Computed values

HSE06@PBE gives the neutral N interstitial in rutile-type ZrO<sub>2</sub> (space group P4<sub>2</sub>/mnm, #136) (calculated in a cell of 24 atoms) a computed gap between filled and empty levels of 3.032 eV, a net spin moment of the cell of 1 μB and a largest spin moment on one atom of 0.242 μB.
r²SCAN gives the neutral As vacancy (site 2 of 5) in In<sub>2</sub>Al<sub>4</sub>NAs<sub>5</sub> (space group P3m1, #156) (calculated in a cell of 36 atoms) a computed gap between filled and empty levels of 0.000 eV.
PBE predicts that Ga<sub>2</sub>AlAs<sub>3</sub> (gallium aluminum arsenide) (space group P3m1, #156) (biaxial ε<sub>∥</sub> = +3% in (0001) ∥ {111}_cubic) has a computed gap between filled and empty levels of 0.182 eV.
PBEsol predicts that AlBSb2 (space group P-4m2) has a computed gap between filled and empty levels of 0.000 eV.
GFN1-xTB (tight binding) predicts that the neutral H interstitial in ordered Si<sub>0.5</sub>Ge<sub>0.5</sub> (space group Pm, #6) (calculated in a cell of 32 atoms) has a computed gap between filled and empty levels of 0.000 eV.
LDA predicts that Fe at the Mo position in WMoS<sub>3</sub>Se (space group P3m1, #156) (1 out of 4) has a computed gap between filled and empty levels of 0.000 eV.
rev-vdW-DF2 predicts that a neutral Ge interstitial in GeBi2Se4 (space group R3m) (28-atom cell) has a computed gap between filled and empty levels of 0.000 eV.
PW91 gives Si at the Ga position (site 1 of 5) in Ga<sub>5</sub>N<sub>2</sub>PAs<sub>2</sub> (space group Cm, #8) (20% Si substitution) a computed gap between filled and empty levels of 0.000 eV.
PBEsol gives Pb at the In position (site 2 of 3) in InAlPAs (space group Pm, #6) (1 out of 6) a computed gap between filled and empty levels of 0.000 eV.
PBE predicts that a two-dimensional (2D) nanosheet of Hf<sub>3</sub>S<sub>5</sub>Te has a computed gap between filled and empty levels of 0.177 eV and a computed widest gap near the Fermi level of 0.209 eV.
PBE+D3(BJ) gives a neutral P-on-Ga antisite defect (site 5 of 5) in ordered GaP<sub>0.2</sub>As<sub>0.8</sub> (space group Cm, #8) (calculated in a cell of 30 atoms) a computed gap between filled and empty levels of 0.000 eV.
PBEsol predicts that Ir at the Pt position in Cs<sub>2</sub>PtC<sub>2</sub> (cesium platinum carbide) (space group P-3m1, #164) (1 out of 6) has a computed gap between filled and empty levels of 0.000 eV.
PBE0 gives Cu at the Zn position in sphalerite (ZnS) (25% Cu substitution) a computed gap between filled and empty levels of 0.000 eV.
PBE gives Si substituting for As (site 3 of 5) in In2Ga3As5 (space group R3m) (20% Si) a computed gap between filled and empty levels of 0.000 eV.
PBE+D3(BJ) gives Ga<sub>3</sub>Al<sub>3</sub>As<sub>2</sub>Sb<sub>4</sub> (space group Cm, #8) a computed gap between filled and empty levels of 0.000 eV.
PBE predicts that P at the Se position (next to 1 Cd and 3 Zn) in CdZn<sub>3</sub>S<sub>2</sub>Se<sub>2</sub> (space group P3m1, #156) (25% P substitution) has a computed gap between filled and empty levels of 0.000 eV.